DFT results

Q: What does EAM (force field) give for the (311) surface of L12 AuCu3 [Pm-3m] (5.6 Å film)?
A: The surface formation energy is 1.57 J/m².

Task: estimate the r2SCAN result for a Ta(V) center (site 2 of 3) in Ba₅V₅O₁₄ (barium vanadium oxide) [P-3m1] (1 out of 5).
Answer: electronic DOS in a window of about ±0.4 eV centered on the Fermi energy 0.244 states/eV per atom, spin polarization near EF 95.14 %, M_tot per cell 5 Bohr magnetons and highest spin moment of any atom 1.714 Bohr magnetons

Q: What does HSE06 give for In₃Hg₂Ag₃Te₄Se₄ [P2]?
A: The direction-averaged hole mass mh (harmonic mean) is 0.167 m_0 and the mixing enthalpy with respect to P-4 Ag₃Hg₂In₃Te₈ and P-4 Ag₃Hg₂In₃Se₈ is 12.19 meV per atom.

Task: estimate the HSE06 result for the (010) surface of Lu2ZrO5 [Cmcm] (10.9 Å film).
Answer: mean nearest-neighbor separation 2.065 Å, distance between the top and bottom atomic planes of the slab 9.814 Å and smallest interatomic separation 1.922 Å

Q: What does PBEsol give for a neutral V(B) center in TaFeB₄ (tantalum iron boride) [P6/mmm] (24-atom simulation cell, with respect to the elemental phases)?
A: The ΔEf is 0.56 eV.

Q: What does OFR2 give for Fe₃PtN (iron platinum nitride) [R-3m]?
A: The electronic DOS in a window of about ±0.4 eV centered on the Fermi energy is 0.812 states/eV per atom, the spin polarization near EF is -67.35 % and the highest spin moment of any atom is 2.624 Bohr magnetons.

Task: estimate the PBEsol result for ordered CdS₀.₂₅Se₀.₅Te₀.₂₅ [I-42m].
Answer: compression modulus 51 GPa

Task: estimate the PBEsol result for a neutral Ge(Al) center in Y₃PtAl₃Ge₂ (yttrium platinum aluminum germanide) [P-62m] (27-atom simulation cell, with respect to the elemental phases).
Answer: ΔEf 0.62 eV

Task: estimate the PET-OMAD-S (machine-learned potential) result for Ba2Ag3In6 [P-62m].
Answer: atomic volume 26.9 A^3/atom

Task: estimate the WC result for a film, in (10-10) orientation, of BaGa₅ intermetallic (with a thickness of about 8 Å).
Answer: calculated Eg 0.00 eV

Q: What does PBEsol give for Rb₂NaIrCl₆ (rubidium sodium iridium chloride) [P-3m1]?
A: The compression modulus is 10 GPa.

Q: What does HISS give for a neutral Bᵢ center in ScZrCu₁₀ intermetallic [Pmmm] (24-atom simulation cell)?
A: The electronic DOS in a window of about ±0.4 eV centered on the Fermi energy is 0.389 states/eV per atom.